Computed values

Q: What does PBEsol give for CrB [Cmcm]?
A: The near-Fermi-level density of states (DOS, window half-width ≈ 0.2 eV) is 0.664 states/eV per atom and the Fermi velocity averaged over the Fermi surface is 3.432 10⁵ m/s.

Q: What does r²SCAN+rVV10 give for the (100) facet of Ti4CoCu3 [I4mm, no. 107] (10.7 Å slab)?
A: The near-Fermi-level density of states (DOS, window half-width ≈ 0.2 eV) is 0.796 states/eV per atom.